At the r2SCAN+rVV10 level, the (210) surface of MoCr2 (Fd-3m) (no spin) shows a surface energy per unit area of 3.65 J m-2.